Calculated properties

* ordered Zr0.75Ti0.25N in P4/mmm, no. 123: LAK theoretical band gap 0.00 eV
* Pd2Ag3Cu2Ga in Pmmm, no. 47: TPSS density of states at the Fermi level 0.224 states/eV per atom
* BaAl2ZrO6 in P2_1/m, no. 11: DFT (PBEsol) density 4.534 g/cm³, mean distance to the nearest neighbour 1.871 Å, lattice constant a 5.309 Å, lattice constant b 9.687 Å, lattice constant c 5.391 Å, β of the conventional cell 90.40 °
* ordered Ga0.5Al0.5P in R3m, no. 160: PBE+rVV10L volume 20.7 Å³/atom